{"compound": "Al(110)/Cu2SnS3(010) interface", "method": "r2SCAN+rVV10", "shortest film–substrate distance [angstrom]": 2.27, "potential step due to the interface dipole [eV]": -1.06}
{"compound": "I4/mmm MoSi2(110) on P-3m1 Pr2O2S(0001), fit 4", "method": "r2SCAN+rVV10", "shortest film–substrate distance [angstrom]": 1.74, "potential step due to the interface dipole [eV]": 1.27}
{"compound": "Pm-3m SmRh(100) on I4mm BaSrTi2O6(110) [perovskite (100)]", "method": "r2SCAN+rVV10", "shortest film–substrate distance [angstrom]": 2.36, "potential step due to the interface dipole [eV]": -0.929}
{"compound": "P63/mmc Co(0001) on R-3m CuCrO2(1-102)", "method": "r2SCAN+rVV10", "shortest film–substrate distance [angstrom]": 1.98, "potential step due to the interface dipole [eV]": 0.780}
{"compound": "TiN(100)/KAs(001) interface", "method": "r2SCAN+rVV10", "shortest film–substrate distance [angstrom]": 2.77, "potential step due to the interface dipole [eV]": 1.65}
{"compound": "P63/mmc V2AlC(0001) on P-3m1 Ge2Sb2Te5(0001)", "method": "r2SCAN+rVV10", "shortest film–substrate distance [angstrom]": 2.55, "potential step due to the interface dipole [eV]": 0.775}
{"compound": "PtSe2(0001)/Li2ZrF6(10-11) interface", "method": "r2SCAN+rVV10", "shortest film–substrate distance [angstrom]": 2.92, "potential step due to the interface dipole [eV]": 0.0340}
{"compound": "FeSn(10-10)/MgGeP2(101) interface", "method": "r2SCAN+rVV10", "shortest film–substrate distance [angstrom]": 2.32, "potential step due to the interface dipole [eV]": 0.0559}